Computed values

| crystal | symmetry | functional | result |
|---|---|---|---|
| LaHI$_2$ | P6$_3$/mmc, no. 194 | r2SCAN+D4 | lowest zone-center optical phonon frequency 14 cm⁻¹; frequency of the highest optical mode at the Γ point (LO–TO splitting included) 954 cm⁻¹ |
| KLiSiF$_6$ | F$\bar{4}$3m, no. 216 | r2SCAN+rVV10 | lowest zone-center optical phonon frequency 110 cm⁻¹; frequency of the highest optical mode at the Γ point (LO–TO splitting included) 812 cm⁻¹ |
| NiGa$_2$Se$_4$ | I4/m, no. 87 | r2SCAN+rVV10 | lowest zone-center optical phonon frequency 83 cm⁻¹; frequency of the highest optical mode at the Γ point (LO–TO splitting included) 290 cm⁻¹; polar coupling factor 1/ε(∞) − 1/ε(0) 0.0229 |
| RaHfS3 | I4/mcm | r2SCAN+rVV10 | lowest zone-center optical phonon frequency 40 cm⁻¹; frequency of the highest optical mode at the Γ point (LO–TO splitting included) 450 cm⁻¹; average frequency of the IR-active modes 86 cm⁻¹ |
| Tl$_2$Hg$_2$ZnSe$_4$ | C2/c, no. 15 | r2SCAN+rVV10 | lowest zone-center optical phonon frequency 24 cm⁻¹; frequency of the highest optical mode at the Γ point (LO–TO splitting included) 240 cm⁻¹ |
| GaAlF6 | R-3 | r2SCAN+rVV10 | lowest zone-center optical phonon frequency 159 cm⁻¹; frequency of the highest optical mode at the Γ point (LO–TO splitting included) 756 cm⁻¹ |
| spinel Lu$_2$CdSe$_4$ | - | r2SCAN+rVV10 | lowest zone-center optical phonon frequency 43 cm⁻¹; phonon ω$_{max}$ 223 cm⁻¹ |
| ZrTiSe$_4$ | P2/c, no. 13 | r2SCAN+rVV10 | lowest zone-center optical phonon frequency 61 cm⁻¹; frequency of the highest optical mode at the Γ point (LO–TO splitting included) 290 cm⁻¹ |
| tellurium(IV) oxide | P2$_1$/c, no. 14 | r2SCAN+D4 | lowest zone-center optical phonon frequency 28 cm⁻¹; frequency of the highest optical mode at the Γ point (LO–TO splitting included) 794 cm⁻¹; smallest eigenvalue of the total (electronic + ionic) static dielectric tensor 13.20 |
| Pb$_2$IF$_3$ | P4/nmm, no. 129 | r2SCAN+rVV10 | lowest zone-center optical phonon frequency 26 cm⁻¹; frequency of the highest optical mode at the Γ point (LO–TO splitting included) 336 cm⁻¹; smallest eigenvalue of the total (electronic + ionic) static dielectric tensor 12.58 |
| CsLiHfSe$_3$ | Cmcm, no. 63 | r2SCAN+rVV10 | lowest zone-center optical phonon frequency 39 cm⁻¹; frequency of the highest optical mode at the Γ point (LO–TO splitting included) 462 cm⁻¹ |
| SrZn$_2$As$_2$ | P$\bar{3}$m1, no. 164 | r2SCAN+rVV10 | lowest zone-center optical phonon frequency 66 cm⁻¹; frequency of the highest optical mode at the Γ point (LO–TO splitting included) 232 cm⁻¹ |
| PbGe$_2$Br$_3$Cl$_3$ | P1, no. 1 | r2SCAN+rVV10 | lowest zone-center optical phonon frequency 30 cm⁻¹; frequency of the highest optical mode at the Γ point (LO–TO splitting included) 293 cm⁻¹; total bandwidth of hyperbolic dispersion 209 cm⁻¹; wavenumber of the lowest infrared-active vibration 30 cm⁻¹ |
| NaMgAs | P6$_3$mc, no. 186 | r2SCAN+rVV10 | lowest zone-center optical phonon frequency 108 cm⁻¹; phonon ω$_{max}$ 308 cm⁻¹ |
| Rb$_2$Te$_9$ | C2, no. 5 | r2SCAN+rVV10 | lowest zone-center optical phonon frequency 23 cm⁻¹; frequency of the highest optical mode at the Γ point (LO–TO splitting included) 156 cm⁻¹ |
| Lu$_2$GeTe$_4$ | Fd$\bar{3}$m, no. 227 | r2SCAN+rVV10 | lowest zone-center optical phonon frequency 38 cm⁻¹; phonon ω$_{max}$ 173 cm⁻¹ |